First-principles data

Q: What does DFT-r2SCAN give for an O atom (bonded to 2 Ga and 1 Zn; 3.46 Å from the defect) at interstitial H (charge -1; as H on metal; nearest metals Zn at 1.7 Å, Zn at 1.9 Å, Zn at 2.3 Å, Zn at 2.8 Å and Zn at 3.0 Å) in amorphous Ga-Zn-O with Ga:Zn = 1:1 (remark: such values missed their lab check; a learned potential made the glass; usually not the lowest form at this charge; includes a lasting rearrangement of the glass)?
A: The C_Q(¹⁷O) is -5.07 MHz and the quadrupolar asymmetry is 0.73.

Q: What does LAK on r2SCAN geometries give for an O atom (bonded to 1 In and 3 Zn at 1.92 to 2.15 Å) in underdense amorphous InGaZnO4 of density 5.53 g/cm³ (non-defective cell, melt-quench realization 7) (remark: such values missed their lab check; a learned potential made the glass)?
A: The C_Q(¹⁷O) is -1.85 MHz.

Q: What does HSE06 on r2SCAN geometries give for an O atom (neighbours Ga at 1.88 Å (which has 5 O), Ga at 2.02 Å (6 O), In at 2.17 Å (6 O), In at 2.33 Å (6 O); 2.68 Å from the defect) at an O vacancy (charge +2; the missing O was bonded to 1 In and 2 Ga; nearest metals Ga at 2.1 Å, In at 2.1 Å, Ga at 2.2 Å, Ga at 2.6 Å and Ga at 3.4 Å) in amorphous In-Ga-O with In:Ga = 1:2 (remark: such values missed their lab check; a learned potential made the glass; includes a lasting rearrangement of the glass)?
A: The C_Q(¹⁷O) is 0.49 MHz and the quadrupolar asymmetry is 0.36.

Q: What does DFT-r2SCAN give for an O atom (bonded to 2 In and 2 Zn; 3.43 Å from the defect) at interstitial H (charge +1; as a hydroxyl; nearest metals Zn at 2.5 Å, In at 2.6 Å, Zn at 2.6 Å, Zn at 2.6 Å and Zn at 2.6 Å) in amorphous In-Zn-O with In:Zn = 1:3 (remark: such values missed their lab check; a learned potential made the glass)?
A: The C_Q(¹⁷O) is 2.51 MHz and the quadrupolar asymmetry is 0.47.

Task: estimate the DFT-r2SCAN result for an O atom (bonded to 3 Ga at 1.82 to 2.05 Å) in amorphous In-Ga-O with In:Ga = 1:1 (non-defective cell, melt-quench realization 3) (remark: such values missed their lab check; a learned potential made the glass).
Answer: C_Q(¹⁷O) 4.56 MHz and quadrupolar asymmetry 0.65

Q: What does r2SCAN with semicore states give for an O atom (bonded to 4 In at 2.23 to 2.26 Å) in In2O3 in the amorphous phase (non-defective cell, melt-quench realization 4) (remark: such values missed their lab check; a learned potential made the glass)?
A: The C_Q(¹⁷O) is -1.96 MHz.

Task: estimate the LAK on r2SCAN geometries result for an O atom (bonded to 2 In and 1 Ga at 1.83 to 2.24 Å) in amorphous In-Ga-Zn-O (In:Ga:Zn = 5:1:3) (non-defective cell, melt-quench realization 3) (remark: such values missed their lab check; a learned potential made the glass).
Answer: C_Q(¹⁷O) 3.32 MHz

Task: estimate the LAK on r2SCAN geometries result for an O atom (bonded to 2 Ga and 1 Zn at 1.82 to 1.97 Å) in amorphous In-Ga-Zn-O (In:Ga:Zn = 1:2:1) (non-defective cell, melt-quench realization 2) (remark: such values missed their lab check; a learned potential made the glass).
Answer: C_Q(¹⁷O) 4.43 MHz

Task: estimate the DFT-r2SCAN result for an O atom (bonded to 1 In, 1 Ga and 1 Zn; 3.76 Å from the defect) at an O vacancy holding two H (charge 0; as two H on metals; the missing O was bonded to 2 In and 2 Zn; nearest metals Zn at 2.1 Å, Zn at 2.2 Å, In at 2.2 Å, In at 2.5 Å and Zn at 3.5 Å) in amorphous In-Ga-Zn oxide (In:Ga:Zn = 1:1:2) (remark: such values missed their lab check; a learned potential made the glass).
Answer: C_Q(¹⁷O) 5.71 MHz and quadrupolar asymmetry 0.40

Task: estimate the LAK on r2SCAN geometries result for an O atom (bonded to 1 Ga and 2 Zn; 2.92 Å from the defect) at an O vacancy holding one H (charge +1; as H on metal; the missing O was bonded to 1 Ga and 3 Zn; nearest metals Zn at 1.8 Å, Zn at 1.9 Å, Zn at 2.3 Å, Ga at 2.8 Å and Zn at 3.3 Å) in amorphous In-Ga-Zn-O (In:Ga:Zn = 1:3:6) (remark: such values missed their lab check; a learned potential made the glass).
Answer: C_Q(¹⁷O) 4.75 MHz

Q: What does DFT-r2SCAN give for an O atom (bonded to 3 Ga at 1.86 to 1.93 Å) in Ga2O3 in the amorphous phase (non-defective cell, melt-quench realization 2) (remark: such values missed their lab check; a learned potential made the glass)?
A: The C_Q(¹⁷O) is 5.90 MHz and the quadrupolar asymmetry is 0.62.

Q: What does DFT-r2SCAN give for an O atom (bonded to 3 In and 1 Ga at 2.10 to 2.25 Å) in amorphous In-Ga-Zn-O (In:Ga:Zn = 2:1:1) (non-defective cell, melt-quench realization 2) (remark: such values missed their lab check; a learned potential made the glass)?
A: The C_Q(¹⁷O) is 1.89 MHz and the quadrupolar asymmetry is 0.76.

Q: What does HSE06 on r2SCAN geometries give for an O atom (bonded to 3 In and 1 Ga; 3.12 Å from the defect) at interstitial H (charge -1; as a hydroxyl; nearest metals In at 2.5 Å, In at 2.6 Å, In at 2.7 Å, Zn at 2.8 Å and In at 2.8 Å) in amorphous In-Ga-Zn-O (In:Ga:Zn = 3:1:1) (remark: such values missed their lab check; a learned potential made the glass; metals trap two of the electrons, and in HSE06 such forms are almost never as stable as charge +1; includes a lasting rearrangement of the glass)?
A: The C_Q(¹⁷O) is 2.15 MHz.

Q: What does DFT-r2SCAN give for an O atom (bonded to 1 In, 1 Ga and 2 Zn; 3.29 Å from the defect) at interstitial H (charge -1; as a hydroxyl; nearest metals Zn at 2.5 Å, Ga at 2.5 Å, In at 2.8 Å, Zn at 2.8 Å and In at 3.0 Å) in amorphous In-Ga-Zn-O (In:Ga:Zn = 2:2:1) (remark: such values missed their lab check; a learned potential made the glass; metals trap two of the electrons, and in HSE06 such forms are almost never as stable as charge +1)?
A: The C_Q(¹⁷O) is -3.27 MHz and the quadrupolar asymmetry is 0.39.

Task: estimate the HSE06 on r2SCAN geometries result for an O atom (bonded to 3 In and 1 Zn; 2.68 Å from the defect) at interstitial H (charge -1; as H on metal; nearest metals In at 1.9 Å, Zn at 2.0 Å, In at 2.0 Å, Ga at 3.2 Å and In at 3.5 Å) in amorphous In-Ga-Zn-O (In:Ga:Zn = 4:1:1) (remark: such values missed their lab check; a learned potential made the glass; usually not the lowest form at this charge).
Answer: C_Q(¹⁷O) 2.81 MHz

Q: What does LAK on r2SCAN geometries give for an O atom (neighbours Ga at 1.89 Å (which has 3 O), Zn at 2.02 Å (4 O), Zn at 2.04 Å (4 O), In at 2.26 Å (6 O); 2.75 Å from the defect) at interstitial H (charge -1; as H on metal; nearest metals Ga at 1.6 Å, Ga at 2.5 Å, Zn at 2.8 Å, Zn at 2.9 Å and Zn at 3.4 Å) in amorphous In-Ga-Zn-O (In:Ga:Zn = 1:3:2) (remark: such values missed their lab check; a learned potential made the glass; usually not the lowest form at this charge; includes a lasting rearrangement of the glass; the sign means little, as η is near 1)?
A: The C_Q(¹⁷O) is 2.59 MHz and the quadrupolar asymmetry is 0.90.